{"compound": "alpha-stannous sulfide", "method": "r2SCAN+rVV10", "calculated band gap of a free layer [eV]": 1.87}